At the hybrid DFT (HSE06) level, ZrZnAg₂ (space group I4̄m2, tetragonal) (remark: doubtful: it includes the strain energy of another functional's geometry) shows a formation energy of -0.1 eV per atom.
According to DFT (r2SCAN), Fr₂GeCl₄ (space group I4/mmm, tetragonal) has a volume of 35 Å³ per atom.
At the DFT-PBEsol level, Zr₄AuGe (space group I422, tetragonal) shows a density of states within about 0.2 eV of the Fermi level of 1.134 states/eV per atom, a shear modulus (Hill average) of 43.12 GPa, a Young's modulus (Hill average) of 116.3 GPa, an elastic constant C11 of 177.7 GPa, an elastic constant C12 of 110.0 GPa and an elastic constant C13 of 105.0 GPa.
According to SevenNet-0+D3(BJ) (machine-learned potential), Al₂PAs (space group P3m1, trigonal) (uniaxial [0001] strain of +3%, laterally clamped) has an energy relative to the unstrained cell of 8.799 meV/atom and a uniaxial stress, positive in tension of 4.349 GPa.
According to SevenNet-l3i5 (machine-learned potential), BaSrAg₄Ge₂Si₂ (space group Amm2, orthorhombic) (+3% isotropic strain within the (001) plane) has a volume of 23 Å³ per atom.
At the DFT (LDA) level, In3Al2As5 (space group R3m) (at 2 GPa) shows a calculated band gap of 0.4 eV.
According to MACE-MPA-0 (machine-learned potential), NbCo (space group P4/mmm) has a highest zone-centre vibration of the computed cell of 233.8 cm⁻¹.
At the TASK level, CaMgTe₂ (space group R3̄m, rhombohedral) shows a mean electron effective mass of 0.39 electron masses.